Calculated properties

Calculations on dilute B substituting for Se (BSe) in zirconium silicon selenide (ZrSiSe) (P4/nmm) with r²SCAN yield a solution energy referenced to the solute chemical potential at saturation of 2.65 eV and a ΔV of -7.2 Å³ per solute atom.

With r²SCAN, we obtain for dilute Ta substituting for W (TaW) in δ-tungsten mononitride a solution energy referenced to the solute chemical potential at saturation of -0.56 eV and a ΔV of 1.1 Å³ per solute atom.

Calculations on P as a dilute alloying solute in orthorhombic palladium monosilicide with r²SCAN (remark: it replaces Si) yield a solution energy referenced to the solute chemical potential at saturation of 0.92 eV and a ΔV of 0.1 Å³ per solute atom.

Calculations on dilute vanadium substituting for Ta in δ-tantalum(III) nitride (Fm-3m) with r²SCAN yield a solution energy referenced to the solute chemical potential at saturation of -0.85 eV, a ΔV of -3.7 Å³ per solute atom and a solute magnetic moment of 1.7 μ_B.

With r²SCAN, we obtain for Te as a dilute alloying solute in Ti<sub>4</sub>CN<sub>3</sub> (Pm-3m) (remark: it replaces N) a solution energy referenced to the solute chemical potential at saturation of 7.46 eV and a ΔV of 22.9 Å³ per solute atom.

With r²SCAN, we obtain for Si as a dilute alloying solute in Al<sub>8</sub>C<sub>3</sub>N<sub>4</sub> (R-3m) (remark: it replaces Al) a solution energy referenced to the solute chemical potential at saturation of -1.38 eV and a ΔV of -4.6 Å³ per solute atom.

Calculations on Co as a dilute alloying solute in BiTi<sub>8</sub>O<sub>7</sub> (Cmmm) with r²SCAN (remark: it replaces Bi) yield a solution energy referenced to the solute chemical potential at saturation of 0.01 eV, a ΔV of -12.2 Å³ per solute atom and a solute magnetic moment of -1.5 μ_B.

With r²SCAN, we obtain for a dilute Si solute in Cr3PdN (P-4m2) (remark: it replaces Pd) a solution energy referenced to the solute chemical potential at saturation of 1.16 eV and a ΔV of -2.0 Å³ per solute atom.

With r²SCAN, we obtain for As as a dilute alloying solute in SrAu<sub>2</sub>Si<sub>2</sub> (I4/mmm) (remark: it replaces Si) a solution energy referenced to the solute chemical potential at saturation of 0.49 eV and a ΔV of 8.1 Å³ per solute atom.

With r²SCAN, we obtain for Hf as a dilute alloying solute in Cu3Ti-type Cu<sub>3</sub>Sn (remark: it replaces Sn) a solution energy referenced to the solute chemical potential at saturation of 0.75 eV and a ΔV of -0.1 Å³ per solute atom.

With r²SCAN, we obtain for Co as a dilute alloying solute in orthorhombic monostrontium ruthenate (remark: it replaces Ru) a solution energy referenced to the solute chemical potential at saturation of -0.20 eV, a ΔV of -0.9 Å³ per solute atom and a solute magnetic moment of 2.6 μ_B.

Calculations on a dilute Pd solute in LiMg2Ga (Fm-3m) with r²SCAN (remark: it replaces Ga) yield a solution energy referenced to the solute chemical potential at saturation of -0.48 eV, a ΔV of -5.9 Å³ per solute atom and a binding energy E<sub>b</sub> of the most strongly bound adjacent solute–vacancy pair of -0.11 eV.